First-principles data

Si: the Si(001) surface with 1 C, 1 O and 2 H added, structure f406f2; PBEsol; E − E_start -4.23 eV